Computed values

- PO on the Al/Ir-terminated (110) surface of IrAl: optB88-vdW//rev-vdW-DF2 (remark: the same calculation in rev-vdW-DF2 missed its lab check) formation energy (gas-phase references: H₂O, PH₃, H₂) -1.77 eV
- substitutional F at the O site in a-InGaZnO with In:Ga:Zn = 2:1:1, relative to half a molecule each of F₂ and O₂, electron chemical potential at the CBM, O site with original nearest neighbours Zn at 1.99, 2.02 Å and In at 2.15, 2.17 Å: DD-PBE0 (remark: a learned potential made the glass; not checked against measurements; one site in one model; includes a lasting rearrangement of the glass) energy required to form the defect in charge state -1 -0.67 eV
- V_O near the SiO₂/Si₀.₅Ge₀.₅(001) interface, Si₀.₅Ge₀.₅ strained to Si, 2-coordinate site (bonded to Si) in a-SiO₂, 4.5 Å away from interface 2, electron chemical potential at the Si₀.₅Ge₀.₅ VBM, O₂ molecules as reservoir: r²SCAN (remark: one site in one model; not checked against measurements) formation energy of the +1 charge state 8.44 eV, formation energy of the 0 charge state 5.90 eV
- SiH₂Cl on a ScSi(010) surface terminated by both Sc and Si atoms (indexed with c < a < b): optB88-vdW//rev-vdW-DF2 (remark: the same calculation in rev-vdW-DF2 missed its lab check; some starts fell apart, so it may be short-lived) formation energy (gas-phase references: SiH₄, HCl, H₂) -2.25 eV
- substitutional N at the O site in a-InGaZnO with In:Ga:Zn = 3:2:1, relative to half a molecule each of N₂ and O₂, electron chemical potential at the CBM, O site with original nearest neighbours Ga at 1.85, 1.97 Å and In at 2.25, 2.63 Å: HISS (remark: a learned potential made the glass; not checked against measurements, and a related check on crystals missed; one site in one model; includes a lasting rearrangement of the glass) energy required to form the defect in charge state -1 3.12 eV
- chlorine substituting for oxygen in amorphous InGaZnO₄ generated with a cooling rate of 270 K/ps, relative to half a molecule each of Cl₂ and O₂, electron chemical potential at the CBM, O site with original nearest neighbours Zn at 1.87, 1.98 Å and In at 2.08, 2.22 Å: r²SCAN (remark: a learned potential made the glass; not checked against measurements; one site in one model; includes a lasting rearrangement of the glass) energy required to form the defect in charge state +1 1.38 eV, energy required to form the defect in charge state -1 2.25 eV
- CH₃N on the Al/Ni-terminated (110) surface of NiAl: RPBE//rev-vdW-DF2 (remark: the same calculation in rev-vdW-DF2 missed its lab check) formation energy (gas-phase references: CH₄, NH₃, H₂) 1.32 eV
- interstitial H2O (molecular or as 2 OH) in a-In-Ga-Zn-O with In:Ga:Zn = 5:1:3, at a site beside a void where it rests at charge 0 as two hydroxyls, with O bonded to Zn at 1.93 Å, In at 2.14 Å, and O bonded to In at 2.18 Å, Zn at 2.22 Å, In at 2.25 Å, Fermi level at the conduction band minimum, against water vapour: r²SCAN (remark: a learned potential made the glass; not checked against measurements, and a related check on crystals missed; without dispersion; one site in one model) energy required to form the defect in charge state 0 -0.75 eV
- TaI adsorbed on N-terminated ε-TaN(10-11): r2SCAN+rVV10//rev-vdW-DF2 (remark: the same calculation in rev-vdW-DF2 missed its lab check) formation energy with Ta(s), HI(g) and H₂(g) as reference states -1.43 eV
- an O vacancy in amorphous In-Ga-Zn oxide (In:Ga:Zn = 3:1:2), mean over 4 sites with 1 In + 1 Ga + 2 Zn around the O site, Fermi level at the conduction band minimum, against ½O2: HSE (remark: a learned potential made the glass; not checked against measurements) energy required to form the defect in charge state +2 3.14 eV
- atomic carbon adsorbed on tetragonal WSi₂(112) with Si termination: RPBE//rev-vdW-DF2 (remark: the same calculation in rev-vdW-DF2 missed its lab check; the surface itself rearranges) formation energy ΔEf with respect to gaseous CH₄ and H₂ 2.46 eV
- Al(acac)Cl adsorbed on Al-terminated RuAl(100), acac: acetylacetonate: r2SCAN+rVV10//rev-vdW-DF2 (remark: the same calculation in rev-vdW-DF2 missed its lab check) E_f [Al(s)/CH₄(g)/H₂O(g)/HCl(g)/H₂(g) references] 0.63 eV